DFT results

MgCdZnSe3 (P63mc) by BLYP => cell volume per atom 27.8 Å³ per atom
RuNi12Ga3 (P4/mmm) by MACE-MPA-0 (machine-learned potential) => cell volume per atom 11.5 Å³ per atom